Task: estimate the rev-vdW-DF2 on r²SCAN+rVV10 geometries result for one Ar atom in amorphous MgAl2O4 (at one cell's lowest site, centred 2.15 Å from the nearest atom of the undisturbed glass, closest contact Ar to O 2.59 Å) (remark: not checked against measurements; a learned potential made the glass; bonds of the glass change).
Answer: E_sol (vs. free gas, < 0 if bound) 2.09 eV

Q: What does HSE06 on r²SCAN geometries give for an In atom (bonded to 6 O at 2.06 to 2.23 Å) in amorphous In-Ga oxide (In:Ga = 2:1) (defect-free, quenched sample 3) (remark: such values missed their lab check, which had only other elements; a learned potential made the glass)?
A: The indium-115 quadrupolar coupling C_Q is -178 MHz.

Q: What does optB88-vdW//rev-vdW-DF2 give for the surface reaction CHCHCCHO* + O* ⟶ CHCHCCO* + OH* on the Rh(100) slab (remark: the same calculation in rev-vdW-DF2 missed its lab check)?
A: The activation energy relative to the separately adsorbed reactants is 1.58 eV.

Task: estimate the DD-PBE0 on HSE06 geometries result for the Ga-La pair (Ga_Hf–La_Zr) in ordered Hf₀.₅Zr₀.₅O₂ (Pc) (polar orthorhombic phase, Hf and Zr in alternate (001) planes, charge -1, spin 1/2, about C1 symmetry, nucleus: O with 1 Ga at 1.93 Å, 1 Zr at 2.10 Å, 1 O at 2.13 Å and 1 La at 2.43 Å, 2.13 Å from the atom with the most spin) (remark: this charge is never the stable one; the sign means little, as η is near 1).
Answer: ¹⁷O quadrupolar coupling constant C_Q -6.26 MHz

Q: What does r²SCAN molecular dynamics give for one impact of a neutral 15 eV Ar atom on bare amorphous Al2O3 (incident along the normal, on a line that passes 0.79 Å from O 0.6 Å below the top and 0.88 Å from Al 1.2 Å below the top, slab at 0 K) (remark: not checked against measurements; one trajectory, not a mean; a learned potential made the glass)?
A: The number of original slab bonds still broken between the remaining atoms after relaxation is 5 and the bond formation count in the slab between the remaining atoms, after relaxing is 7.

Task: estimate the RPBE ΔSCF on r²SCAN+rVV10 geometries result for a surface Co atom (bonded to 9 Co, and to N of the adsorbate; 0.2 Å above the adsorbate-free surface's top heavy atom; one of 2 alike) beside the adsorbed product of the step SiH3(NiPr2) → SiH3* + NiPr2* on bare Co(0001) surface (surface coverage 1.19 nm⁻²) (remark: its lab check passed, but had no case like this; the product may have lower forms; about the mean of a spin-split line).
Answer: cobalt 2p3/2 core-electron binding energy shift (ΔCEBE) from the same level in the substrate -0.09 eV

Q: What does HSE06 on r²SCAN geometries give for an O atom (bonded to 2 Ga and 1 Zn at 1.80 to 2.12 Å) in amorphous gallium zinc oxide with an atomic Ga:Zn ratio of 2:1 (defect-free, melt-quenched sample 3) (remark: such values missed their lab check; a learned potential made the glass)?
A: The nuclear quadrupole coupling constant C_Q of ¹⁷O is 3.55 MHz.

Q: What does HSE06 on r²SCAN geometries give for an O atom (bonded to 3 In and 1 Zn; 2.99 Å from the defect) at an O vacancy holding two H (charge 0; as two H on metals; the missing O was bonded to 2 In and 2 Zn; nearest metals Zn at 2.0 Å, In at 2.1 Å, Zn at 2.5 Å, In at 2.7 Å and In at 3.4 Å) in amorphous indium zinc oxide with an atomic In:Zn ratio of 1:1 (remark: such values missed their lab check; a learned potential made the glass; the structure isn't a minimum in HSE06)?
A: The nuclear quadrupole coupling constant C_Q of ¹⁷O is 3.78 MHz.

Q: What does DD-RSH-CAM give for Sn replacing As in cubic ordered In₀.₂₅Al₀.₇₅As (P4̄3m) (chemically ordered alloy) (remark: this method missed its lab check on levels)?
A: The 300 K emission peak width (FWHM) for capture of a CBM electron by the 0 charge state is 0.30 eV.

Task: estimate the HSE06//r²SCAN+rVV10 result for partially Cl-substituted Ge(110):H (one H per top Ge atom, 2.2 H nm⁻² exchanged for Cl) (A = 1.36 nm² per surface cell) (remark: r2SCAN+rVV10 missed its lab check on level shifts).
Answer: energy of the highest occupied electronic state in the slab's upper half, with the vacuum level at zero -5.29 eV and local LUMO energy in the slab's upper half (vacuum level as zero) -3.86 eV

Task: estimate the r²SCAN+rVV10 result for the reaction O-H* + O-SiH(NMe2)2* → (O)2SiH(NMe2)* + HNMe2 (later ligand exchange; following O-H* + SiH(NMe2)3 → O-SiH(NMe2)2* + HNMe2; the grafted Si is bonded to one O of the surface) on monoclinic HfO₂(1̄11) hydroxylated to 2.3 terminal OH/nm² and 2.3 bridging OH/nm² (lateral cell size 1.31 nm²) (remark: not checked against measurements; includes a rearrangement after desorption; other bonds change too; the by-product is still bonded).
Answer: desorption energy of the gaseous byproduct -0.16 eV

Task: estimate the hybrid DFT (HSE06) result for interstitial O in amorphous In-Zn oxide (In:Zn = 5:1) (at a site where it rests at charge 0 as a peroxide ion, with O bonded to In at 2.26 Å, In at 2.33 Å, and O bonded to Zn at 2.06 Å, In at 2.29 Å, In at 2.36 Å) (remark: a learned potential made the glass; not checked against measurements, and a related check on crystals missed; a single hole may be bound too weakly; one site in one model; includes a lasting rearrangement of the glass; a lower form of another sort isn't counted).
Answer: defect correlation energy U_eff -0.90 eV

Task: estimate the hybrid DFT (HSE06) result for the B-F pair (B_Si–F_C) in 4H-SiC (P6₃mc) (4H polytype, charge +1, spin 1/2, on the hexagonal site of Si and the quasi-cubic site of C, about C1 symmetry, nucleus: B with 3 C at 1.63 to 1.64 Å, part of the defect, 3.68 Å from the atom with the most spin) (remark: this charge is never the stable one; in a test radical the isotropic part was over 25% off the all-electron value).
Answer: isotropic ¹¹B hyperfine coupling constant 5.43 MHz and ¹¹B anisotropic hyperfine constant b (A∥ = a + 2b) 2.98 MHz

Q: What does ωB97M-V//r²SCAN+rVV10 give for the etch reaction ZrF4(s) + 2 N2H4(g) → ZrF4(N2H4)2(g) of bulk solid ZrF₄ (C2/c) (remark: only r2SCAN+rVV10 has a lab check's verdict)?
A: The overall reaction energy, normalised to the number of atoms removed is 0.43 eV.

Task: estimate the HSE06 on r²SCAN geometries result for a Ga atom (neighbours O at 1.81, 1.88, 2.14 and 2.14 Å; H at 1.65 Å; nearest metal Zn at 2.94 Å; 1.65 Å from the defect) at an O vacancy holding one H (charge +1; as H on metal; the missing O was bonded to 2 In, 1 Ga and 1 Zn; nearest metals Ga at 1.7 Å, In at 2.2 Å, In at 2.5 Å, Zn at 2.5 Å and Ga at 3.2 Å) in amorphous In-Ga-Zn-O (In:Ga:Zn = 2:1:3) (remark: such values missed their lab check; a learned potential made the glass).
Answer: ⁷¹Ga QCC (C_Q) -28.6 MHz and EFG asymmetry parameter η 0.62

Task: estimate the binary-encounter-Bethe (BEB) theory on Hartree-Fock orbitals with an ωB97M-V threshold result for gaseous ZrH(iPr)3 (name: hydridotriisopropylzirconium) (remark: not checked against measurements).
Answer: maximum total electron-impact ionization cross section 30.0 Å² and E(σ_max) for electron-impact ionization 72 eV

Task: estimate the r²SCAN+rVV10//rev-vdW-DF2 result for Al(CH3)2Cl adsorbed on Al-terminated γ-TiAl(110) precovered with 8.8 CH3 per nm² (lateral cell area: 1.37 nm²) (remark: the same calculation in rev-vdW-DF2 missed its lab check on clean surfaces; the surface itself rearranges; the layer rearranges into a lower form than its reference; an adsorbed state may be short-lived; the layer has a lower arrangement that the search missed; the search may have missed a lower arrangement of the layer; may include a further rebuilding of the surface; the layer is metastable; the slab's lower magnetic state isn't used).
Answer: chemisorption or physisorption energy (negative if bound) -0.54 eV

Q: What does r²SCAN on HSE06 geometries give for Cr replacing Si in orthorhombic Si₂N₂O (Cmc2₁) (charge +1, spin 1/2, about C1 symmetry, nucleus: O with 1 Si at 1.65 Å and 1 Cr at 1.70 Å, 1.7 Å from the atom with the most spin) (remark: in a test radical the isotropic part was over 25% off the all-electron value)?
A: The ¹⁷O A_iso is 1.11 MHz and the ¹⁷O anisotropic hfi parameter (A∥ − a)/2 is -6.01 MHz.

Q: What does PBEsol ΔSCF on HSE06+D3(BJ) geometries give for a Mo atom (bonded to 5 S at 2.37 to 2.40 Å; 2.3 Å from the defect's centre; 3.0 Å into the monolayer MoS2 from the other interface) at an S vacancy (charge -2; spin moment 2 μB; 1.5 Å into the monolayer MoS2 from the interface) in a stack of amorphous HfO₂ on single-layer MoS₂ (remark: atoms' shifts narrowly missed their lab check; one small model of the interface)?
A: The initial-state contribution to the Mo 3d core-level shift relative to the same atom without the defect is -1.26 eV and the final-state (screening) contribution to the Mo 3d binding energy shift relative to the same atom in the defect-free structure is -0.04 eV.

Task: estimate the r²SCAN+rVV10 result for wurtzite AlN with Ga on 16.7% of the cation sites and La on 16.7% of the cation sites (stress-free, one quasi-random Al32Ga8La8N48 cell, uniform polarization reversal through the layered hexagonal structure).
Answer: transition-state cell volume normalized per cation site 23.45 Å³, axial ratio c/a at the transition state 1.319 and calculated E_g (at the transition state) 2.03 eV

Task: estimate the r²SCAN+rVV10//rev-vdW-DF2 result for SiH3CH3 adsorbed on Si-terminated tetragonal WSi2(112) precovered with 14.5 Si per nm² (1.24 nm² cell) (remark: the same calculation in rev-vdW-DF2 missed its lab check on clean surfaces; the surface itself rearranges; the layer rearranges into a lower form than its reference; an adsorbed state may be short-lived; the search may have missed a lower arrangement of the layer).
Answer: chemisorption or physisorption energy (negative if bound) -0.58 eV and weakening of adsorption relative to the clean surface (positive if weaker) -0.27 eV

Q: What does r²SCAN with HSE06 band edges give for an interstitial Co atom in orthorhombic ordered Mg₀.₅Zn₀.₅O (Pmc2₁) (ordered phase of the alloy, optimal growth conditions for incorporation, Co chemical potential 0 eV relative to its elemental reference) (remark: a lower state may be missing; an unsure finite-size correction; not checked against measurements)?
A: The ΔE_f(q = +3) with the Fermi energy at the VBM is -2.15 eV, the ΔE_f(q = +2) with the Fermi energy at the VBM is -1.84 eV and the E_form (E_F at midgap) is 2.03 eV.

Q: What does RPBE on r²SCAN geometries give for substitutional Pd on the W site in amorphous W₄N (site-averaged) (remark: not checked against measurements; a learned potential made the glass; only 2 sites gave a value; sites were chosen for an easy hop of the host's atom)?
A: The defect-pair binding energy with a neighbouring V_W (positive: attractive, negative: repulsive) is 0.17 eV and the Q − Q_self for the vacancy hop, with W as the self-diffusing atom (barrier difference less binding) is -0.48 eV.

Q: What does r²SCAN+rVV10 give for the band of the twist of GeH2 bonded to two Ge (one mode per cell) at the reacting site after the step Ge2H6(g) → Ge2H5* + H* (at the two atoms of one dimer (bare Si and bare Ge)) on clean 2×1-reconstructed Si(001) surface (A_cell = 2.4 nm²) (remark: the product may have lower forms)?
A: The band position (harmonic approximation) is 611 cm-1 and the harmonic wavenumber after deuteration (H → D) is 437 cm-1.

Q: What does ωB97M-V//r²SCAN+rVV10 give for the reaction Ga* + Hdmae(g) → Ga(dmae)* + H* (on O) (dmae = 2-dimethylaminoethoxide) at a top Ga atom (originally bonded to 3 O) on unmodified β-Ga₂O₃(010) surface (A = 1.37 nm² per surface cell) (remark: not checked against measurements; the surface is metastable, as it has a lower form)?
A: The reaction energy of the ligand's uptake is -4.33 eV.

Q: What does DFT-PBEsol give for O-deficient orthorhombic Pca2_1 Hf₀.₅Zr₀.₅O₂ with uncompensated vacancies on 1.56% of the O sites ((001) film, +2% biaxial strain, Hf₁₆Zr₁₆O₆₃ SQS cell, homogeneous polarization switching with polar and spacer layers interchanged) (remark: not checked against measurements)?
A: The polarisation switching barrier is 25.6 meV per formula unit, the energy of the switched state referenced to the as-built state, dopants staying on the same sites is 9.4 meV per formula unit and the P_s along c (ΔP/2) is 47.6 μC/cm².

Task: estimate the HISS result for H_i near the a-La₂O₃/a-SiO₂ interface (1.6 Å from interface 1 in a-La₂O₃, coordinated by 1 La and 1 O in the +1 charge state and by 3 La in the -1 charge state) (remark: one site in one model; shallow levels aren't counted; its depth differs with its charge).
Answer: stable charge state at the a-La₂O₃ VBM 1 e and stable charge state at the CBM of amorphous La₂O₃ -1 e

Q: What does rev-vdW-DF2 on r²SCAN+rVV10 geometries give for one He atom in a-GeSe₂ (closest guest–host pair He···Se at 2.82 Å, in one cell's bottleneck centred 2.46 Å from the nearest atom of the glass without the guest) (remark: not checked against measurements; a learned potential made the glass)?
A: The activation energy for permeation, from the gas phase to the top of the easiest path through the glass is 0.26 eV and the migration energy E_m (deepest site to the peak of the lowest-barrier path across the glass) is 0.31 eV.

Q: What does harmonic transition-state theory on r²SCAN+rVV10//rev-vdW-DF2 give for CH₂CH* → CH₂* + CH* on the Sc/Si-terminated ScSi(010) surface (lattice parameters c < a < b) (remark: the same calculation in rev-vdW-DF2 missed its lab check on barriers)?
A: The log10(k_f/s⁻¹) at 200 °C is -4.1, the log10(k_f/s⁻¹) at 300 °C is -1.1, the log10(k_f/s⁻¹) at 400 °C is 1.0 and the log10 of the reverse rate constant in s⁻¹ at 300 °C, per site at unit coverages is 2.0.

Task: estimate the RPBE on r²SCAN geometries result for Co on C's site in ZrC (Fm-3m) (remark: not checked against measurements).
Answer: dissolution energy of Co with bulk Co and diamond as reference states 4.32 eV

Task: estimate the ωB97M-V//ωB97X-D3(BJ) result for the gas-phase dissociative ionization e⁻ + MgCp(SiH3) → MgCp⁺ + SiH3 + 2 e⁻ (remark: not checked against measurements).
Answer: minimum energy thermochemically required for the reaction at 0 K 9.17 eV

Task: estimate the all-electron r²SCAN ΔSCF on r²SCAN+rVV10 geometries result for a C atom (bonded to 2 H and 2 C; C-C 1.52 Å) of gaseous butylamine (BuNH2) (isolated gas-phase molecule).
Answer: C 1s binding energy shift relative to C bonded to 4 H in gas-phase CH₄ -0.28 eV